Calculated properties

## BeCN₂ (Cmc2₁), element: Be
r2SCAN, initial state alone results
mean initial-state E_B(Be 1s): 108.94 eV
site-to-site spread (max − min) of Be 1s binding energies in the initial-state approximation: 0.00 eV